{"formula": "Sc2ZrPd", "sg": "P4/mmm", "xc": "GGA-PBEsol", "elastic Debye temperature [K]": 328.4}
{"formula": "AuS", "sg": "P21/c", "xc": "r2SCAN+D3(BJ)", "elastic Debye temperature [K]": 186.9}
{"formula": "Zn2SeO", "sg": "P-4m2", "xc": "PBEsol+U", "elastic Debye temperature [K]": 329.4}
{"formula": "La2AlSi2", "sg": "Immm", "xc": "HSE", "elastic Debye temperature [K]": 372.8}
{"formula": "VTiAs2", "sg": "Pmc21", "xc": "GGA-PBEsol", "elastic Debye temperature [K]": 472.3}
{"formula": "Ba4Se3", "sg": "R-3m", "xc": "r²SCAN", "elastic Debye temperature [K]": 149.9}
{"formula": "AlTaN2O", "sg": "P4mm", "case": "at p = 10 GPa", "xc": "HSE12s+SOC", "elastic Debye temperature [K]": 420.2}
{"formula": "K2TlInSb2", "sg": "Cm", "xc": "r²SCAN", "elastic Debye temperature [K]": 128.2}
{"formula": "SnGeSe4", "sg": "P-42c", "xc": "GGA-PBEsol", "elastic Debye temperature [K]": 147.3}
{"formula": "Mg4La2PtZn", "sg": "Amm2", "xc": "GGA-PBEsol", "elastic Debye temperature [K]": 254.8}
{"formula": "Mg5Pt6Al", "sg": "Immm", "xc": "GGA-PBEsol", "elastic Debye temperature [K]": 331.5}
{"formula": "Ga2Al4Sb3As3", "sg": "P3m1", "xc": "GGA-PBEsol", "elastic Debye temperature [K]": 304.5}
{"formula": "Ga4InAs2Sb3", "sg": "Imm2", "xc": "SevenNet-0+D3(BJ) (machine-learned potential)", "elastic Debye temperature [K]": 187.6}
{"formula": "YNi2TaO6", "sg": "R3", "case": "fixed ScNi2TaO6 cell", "xc": "r²SCAN", "elastic Debye temperature [K]": 457.5}
{"formula": "MoAg7", "sg": "I4/mmm", "xc": "MACE-MPA-0 (machine-learned potential)", "remark": "not the ground state", "elastic Debye temperature [K]": 223.3}
{"formula": "La4PTe3", "sg": "I4/mmm", "xc": "PET-OMat-S (machine-learned potential)", "elastic Debye temperature [K]": 205.5}
{"formula": "Zr2WGe6", "sg": "C222", "xc": "r²SCAN", "elastic Debye temperature [K]": 442.3}
{"formula": "yttrium orthoferrite", "sg": "Imma", "xc": "MACE-MPA-0 (machine-learned potential)", "elastic Debye temperature [K]": 491.9}
{"formula": "BaPb2Te3", "sg": "P-3m1", "xc": "vdW-DF2", "elastic Debye temperature [K]": 164.9}
{"formula": "Be3Cd3SeTe5", "sg": "P3m1", "xc": "r²SCAN", "elastic Debye temperature [K]": 218.5}
{"formula": "Ag2TeS", "sg": "Cmc21", "xc": "GGA-PBEsol", "elastic Debye temperature [K]": 159.3}
{"formula": "Mg3Zn2S2Te3", "sg": "Imm2", "xc": "r²SCAN", "elastic Debye temperature [K]": 240.6}
{"formula": "BaAg2", "sg": "Imma", "case": "fixed BaZn2 cell", "xc": "r²SCAN", "elastic Debye temperature [K]": 170.3}
{"formula": "NbAu3", "sg": "Pmmn", "xc": "HSE", "elastic Debye temperature [K]": 260.5}
{"formula": "TiTa", "sg": "Pmmn", "xc": "r²SCAN", "elastic Debye temperature [K]": 263.7}
{"formula": "Nb2Co2GaBi", "sg": "I-42d", "xc": "GGA-PBEsol", "elastic Debye temperature [K]": 376.6}
{"formula": "PtCuPTe2", "sg": "Cmc21", "xc": "GGA-PBEsol", "elastic Debye temperature [K]": 230.4}
{"formula": "AuCu2Li", "sg": "I-4m2", "xc": "GGA-PBEsol", "elastic Debye temperature [K]": 289.6}
{"formula": "AuPb", "sg": "P63/mmc", "xc": "GGA-PBEsol", "elastic Debye temperature [K]": 131.3}
{"formula": "Nb6AgHg3", "sg": "Amm2", "xc": "r²SCAN", "elastic Debye temperature [K]": 257.9}
{"formula": "BeCd6Se7", "sg": "R3", "xc": "GGA-PBEsol", "elastic Debye temperature [K]": 205.6}
{"formula": "CaIrIn", "sg": "Pnma", "xc": "HSE", "elastic Debye temperature [K]": 213.3}